Hf2RhCu3Al2 (space group P3m1) was studied in BLYP (remark: doubtful: it includes the strain energy of another functional's geometry), where its ΔHf equals -0.47 eV/atom.
BaTl2Se2O8 (space group R-3m) was studied in DFT-LDA (remark: doubtful: it includes the strain energy of another functional's geometry), where its ΔHf equals -1.45 eV/atom.
sodium hexafluorotantalate (NaTaF6) (space group P4_2/mcm) (sheared by +2.25% between the [001] and [110] axes) was studied in GGA-PBEsol (remark: doubtful), where its me* equals 6.39 m_e.
Sr3Hg2P4 (space group C2/m) was studied in GGA-PBEsol, where its ΔHf equals -0.75 eV/atom.